## amorphous InGaZnO$_4$ (a-InGaZnO$_4$), Ga atom (with a share of the trapped electrons; neighbours O at 1.90, 1.91 and 1.95 Å; nearest metal In at 2.95 Å; 1.38 Å from the defect) at an O vacancy (charge 0; the missing O was bonded to 3 In and 1 Ga; nearest metals Ga at 1.4 Å, In at 1.9 Å, In at 2.2 Å, In at 2.6 Å and Ga at 3.4 Å)
HSE06 on r2SCAN geometries results
remark: such values missed their lab check; a learned potential made the glass
⁷¹Ga C_Q: 14.8 MHz
quadrupolar asymmetry: 0.23